crystal  method  remark  thermochemical threshold energy at 0 K [eV]
electron-impact polar dissociation of CF gas to F⁻ + C⁺  B2GP-PLYP-D3(BJ)//ωB97X-D3(BJ)  not checked against measurements  13.56